Simulation summary

Q: What does DFT-r2SCAN give for SrAuGe [P63/mmc]?
A: The electron occupation of the 5d subshell per gold atom is 9.7, the occupied Au 5d band center relative to the Fermi level is -4.78 eV, the electron occupation of the 4s subshell per germanium atom is 1.7, the occupied Ge 4s band center relative to the Fermi level is -8.25 eV, the electron occupation of the 4p subshell per germanium atom is 3.6 and the occupied Ge 4p band center relative to the Fermi level is -2.12 eV.

Q: What does DFT-r2SCAN give for La2Co2O3Se2 [I4/mmm]?
A: The electron occupation of the 2p subshell per oxygen atom is 4.8, the oxygen 2p band centre (filled states only, valence band top at zero) is -3.46 eV, the electron occupation of the 4p subshell per selenium atom is 4.8 and the selenium 4p band centre (filled states only, valence band top at zero) is -2.73 eV.

Task: estimate the DFT-r2SCAN result for CsTm(SeO3)Cl2 [P21/c].
Answer: electron occupation of the 5p subshell per cesium atom 6.0, cesium 5p band centre (filled states only, valence band top at zero) -5.78 eV, electron occupation of the 5d subshell per thulium atom 1.2, thulium 5d band centre (filled states only, valence band top at zero) -2.35 eV, electron occupation of the 4p subshell per selenium atom 2.1 and selenium 4p band centre (filled states only, valence band top at zero) -4.52 eV

Task: estimate the DFT-r2SCAN result for Li3 S6 Sr2 U1 [C2/m].
Answer: electron occupation of the 6d subshell per uranium atom 2.7, electron occupation of the 5f subshell per uranium atom 2.8, uranium 5f band centre (filled states only, valence band top at zero) -0.86 eV, electron occupation of the 3p subshell per sulfur atom 5.0 and sulfur 3p band centre (filled states only, valence band top at zero) -1.89 eV

Task: estimate the DFT-r2SCAN result for Al2 Mn1 Zn1 [I4̄m2].
Answer: electron occupation of the 3d subshell per manganese atom 5.9, occupied Mn 3d band center relative to the Fermi level -2.52 eV, electron occupation of the 3d subshell per zinc atom 9.9, occupied Zn 3d band center relative to the Fermi level -7.88 eV, electron occupation of the 3p subshell per aluminum atom 2.7 and occupied Al 3p band center relative to the Fermi level -4.15 eV

Task: estimate the DFT-r2SCAN result for Au2 Mg3 Zn4 [C2/m].
Answer: electron occupation of the 5d subshell per gold atom 9.8, occupied Au 5d band center relative to the Fermi level -5.36 eV, electron occupation of the 3d subshell per zinc atom 10 and occupied Zn 3d band center relative to the Fermi level -7.69 eV

Q: What does DFT-r2SCAN give for Ti2PtAgAl2 [P-6m2]?
A: The electron occupation of the 3d subshell per titanium atom is 2.9, the occupied Ti 3d band center relative to the Fermi level is -1.78 eV, the electron occupation of the 5d subshell per platinum atom is 8.9, the occupied Pt 5d band center relative to the Fermi level is -4.20 eV, the electron occupation of the 4d subshell per silver atom is 9.7 and the occupied Ag 4d band center relative to the Fermi level is -5.98 eV.

Q: What does DFT-r2SCAN give for Sr2RhIr3Ge4 [P-4m2]?
A: The electron occupation of the 4p subshell per germanium atom is 2.9 and the occupied Ge 4p band center relative to the Fermi level is -3.85 eV.

Q: What does DFT-r2SCAN give for Ca1 Sn2 Zn2 [P4/nmm]?
A: The electron occupation of the 3d subshell per zinc atom is 10, the occupied Zn 3d band center relative to the Fermi level is -8.05 eV, the electron occupation of the 5s subshell per tin atom is 1.7, the occupied Sn 5s band center relative to the Fermi level is -7.81 eV, the electron occupation of the 5p subshell per tin atom is 3.8 and the occupied Sn 5p band center relative to the Fermi level is -3.13 eV.

Q: What does DFT-r2SCAN give for Sc4Co2CuGa [R-3m]?
A: The electron occupation of the 3d subshell per scandium atom is 1.9, the occupied Sc 3d band center relative to the Fermi level is -1.79 eV, the electron occupation of the 3d subshell per cobalt atom is 7.8, the occupied Co 3d band center relative to the Fermi level is -2.05 eV, the electron occupation of the 3d subshell per copper atom is 9.7 and the occupied Cu 3d band center relative to the Fermi level is -3.38 eV.

Task: estimate the r2SCAN+U result for titanium monoxide (TiO) [Pm].
Answer: electron occupation of the 3d subshell per titanium atom 2.6, occupied Ti 3d band center relative to the Fermi level -3.24 eV, electron occupation of the 2p subshell per oxygen atom 4.9 and occupied O 2p band center relative to the Fermi level -7.13 eV

Q: What does r2SCAN+rVV10 give for Ca2SbAt [R-3m]?
A: The electron occupation of the 5s subshell per antimony atom is 1.8, the antimony 5s band centre (filled states only, valence band top at zero) is -7.96 eV, the electron occupation of the 5p subshell per antimony atom is 5.0, the antimony 5p band centre (filled states only, valence band top at zero) is -0.95 eV, the electron occupation of the 6p subshell per astatine atom is 5.7 and the astatine 6p band centre (filled states only, valence band top at zero) is -3.60 eV.